Al2TeSe (R3m) was studied in GW (G0W0@r²SCAN), where its theoretical energy band gap equals 2.0 eV. Within AM05, LiZnSbO4 (I-4) is found to have an average volume per atom of 14 A^3/atom.